Crystal & Symmetry & System & Functional & Result \\
\hline
RbAgH2Br4(100) slab & I222 & 9.2 Å thick film & r2SCAN & calculated band-gap energy 2.69 eV \\
ordered CdTe0.75Se0.25 & Cm & - & PET-OMat-S (machine-learned potential) & heat of formation -0.49 eV per atom \\
K2HSBr & P21/m & neutral Ne interstitial, vs. pure elements, 40 atoms/cell & PBEsol & defect formation energy 0.45 eV \\
La4Ir3Cu & Pmm2 & - & optB88-vdW & density of states within about 0.4 eV of the Fermi energy 0.564 states/eV per atom \\
Sc5NO5 & C2/m & - & r2SCAN & density of states within about 0.4 eV of the Fermi energy 0.242 states/eV per atom \\
cesium tribromide (CsBr3) & Pnma & (010) surface plane, 16.4 Å thick film & r2SCAN+rVV10 & E_vac − E_CBM 3.81 eV \\
KScTl2I6 & R3 & - & LC-ωPBE & calculated maximum gap around the Fermi energy 8.171 eV; calculated E_LUMO − E_HOMO 8.171 eV \\
Ta5Se4 & I4/m & - & LDA & density of states within about 0.4 eV of the Fermi energy 0.521 states/eV per atom \\